Computed values

monoclinic HfO2 (P21/c), C on O's site next to Lu on Hf's site, charge +2, spin 1/2, on the O site with 3 Hf at a mean 2.08 Å, about C1 symmetry, nucleus: Hf with 7 O at 2.08 to 2.20 Å, 2.91 Å from the atom with the most spin | DD-PBE0 on HSE06 geometries | net spin on the atom (in its Voronoi cell) 0.010 electrons
4H-SiC (P63mc, #186), Ag-on-Si substitution, 4H polytype, charge +1, spin 1, on the hexagonal site of Si, about C1 symmetry, nucleus: Si with 4 C at 1.85 to 1.88 Å, 1.85 Å from the atom with the most spin | PBEsol on HSE06 geometries | net spin on the atom (in its Voronoi cell) 0.012 electrons